Computed values

At the an optimally tuned hybrid level, Al2Ca3O6 (I4/mmm) shows a computed band gap of 5.47 eV.

At the r2SCANh level, CdAsP (Pna21) shows a computed band gap of 1.90 eV.

According to DD-RSH-CAM with spin-orbit coupling, Sc2Se3 (Fddd) has a computed band gap of 1.57 eV. Experimentally, it has a band gap of 2.13 eV.

According to DFT-HSE06, Li2CN2 (I4/mmm) has a computed band gap of 4.92 eV.

According to r2SCAN+U, LiBaNiAs2O8 (P1) has a computed band gap of 0.81 eV.

According to r2SCANh, Nb3SiN (Cmcm) has a computed band gap of 0.00 eV.

At the HSE06+D3 level, Ag2HgSnTe3S (Cm) shows a computed band gap of 0.61 eV.

According to DFT-HSE06, MnSiF6 (R-3) has a computed band gap of 6.87 eV.

According to DFT-HSE06, OsScP (P-62m) has a computed band gap of 0.00 eV.

According to DFT-r2SCAN, Mg2O5S (C2/m) has a computed band gap of 5.35 eV.

At the evGW0 level, C4N6 (Cmce) shows a computed band gap of 4.97 eV.

At the r2SCAN+rVV10 level, AgAsSe3F6 (C2/m) shows a computed band gap of 1.90 eV.